## CsKBa2Sb2 [P-3m1], periodic 1/1 multilayer
HSE06 hybrid DFT results
mass per unit volume: 4.670 g/cc
average nearest-neighbor distance: 3.617 Å
unit-cell parameter a: 6.113 Å
cell parameter along the c axis: 7.583 Å
average distance d_avg from K to the 14 nearest atoms: 3.947 Å
average distance d_avg from Cs to the 14 nearest atoms: 4.005 Å

## HfFeIr2Co2Ga2 [P-4m2]
BLYP results
near-Fermi-level density of states (DOS, window half-width ≈ 0.4 eV): 0.498 states/eV per atom
spin polarization near E_F: -36.51 %
maximum local spin moment: 2.634 μ_B